Computed values

We ran HSE06 ΔSCF on r2SCAN+rVV10 geometries on a Cl atom (bonded to Si; one of 2 alike) of intact adsorbed SiCl2 on am-Al2O3 with a surface OH concentration of 7.2 per nm² (adsorbed at a surface density of 0.90 × 10¹⁴ per cm²) (remark: not checked against measurements; one small patch, and a learned potential made the glass; the surface is metastable, as it has a lower form; at best metastable, as a reacted form is lower; a bond of the surface opens) and found that its core-level Cl 2p3/2 binding-energy shift (relative to Cl bonded to Si in gaseous SiCl2) is -2.26 eV.
When a Cl atom (bonded to Ta; Cl-Ta 2.31 Å; one of 4 alike) of intact adsorbed TaCl5 on (0001) face of low quartz (α-SiO2), terminated by geminal silanols at 9.7 per nm² (adsorbed at a surface density of 0.70 × 10¹⁴ per cm²) is calculated with HSE06 ΔSCF on r2SCAN+rVV10 geometries (remark: not checked against measurements), the core-level Cl 2p3/2 binding-energy shift (relative to Cl bonded to Ta in gaseous TaCl5, 2.27 Å from its heavy neighbour) is -1.50 eV.
We ran PBEsol ΔSCF on r2SCAN+rVV10 geometries on a Cl atom (bonded to In, and to Ru of the surface; one of 2 alike) of intact adsorbed InCl3 on Ru(0001)-(2×2) with 0.25 ML of O in hcp sites (adsorbed at a surface density of 0.99 × 10¹⁴ per cm²) (remark: not checked against measurements; partly dissociated, with a bond stretched by over 18%; at best metastable, as a reacted form is lower) and found that its core-level Cl 2p3/2 binding-energy shift (relative to Cl bonded to In in gaseous InCl3, after adding the adsorbate-free surface's work function) is -3.03 eV.
We ran HSE06 ΔSCF on r2SCAN+rVV10 geometries on a Cl atom (bonded to Mo, and to Hf of the surface) of intact adsorbed MoO2Cl2 on monoclinic HfO2(001) after fluorination, with 7.6 F atoms/nm² in bridge sites (adsorbed at a surface density of 0.95 × 10¹⁴ per cm²) (remark: not checked against measurements; one of several forms of this termination; the surface is metastable, as it has a lower form; partly dissociated, with a bond stretched by over 18%) and found that its core-level Cl 2p3/2 binding-energy shift (relative to Cl bonded to Mo in gaseous MoO2Cl2) is -2.08 eV.
When a Cl atom (bonded to Si) of intact adsorbed SiCl4 on bare Ir(111) (coverage 0.98 per nm²) is calculated with RPBE ΔSCF on r2SCAN+rVV10 geometries (remark: not checked against measurements; at best metastable, as a reacted form is lower; a charge-transfer final state, so the main line may lie higher), the core-level Cl 2p3/2 binding-energy shift (relative to Cl bonded to Si in gaseous SiCl4, after adding the adsorbate-free surface's work function) is -2.47 eV.